Calculated properties

* Al6Pd5Sr3 (Pmmn): r²SCAN density of states at the Fermi level 0.48 per eV per atom
* In3Zn2Ca3 (Cmcm): r²SCAN CIELAB lightness L* 82, CIELAB a* -3, color parameter b* 8, chroma in the CIE L*a*b* colour space 8
* Zn3PtMg (P21/m): r²SCAN average volume per atom 15.8 Å3/atom
* Na2UF6 (P321): r2SCAN+U net spin moment 0.00 μB per atom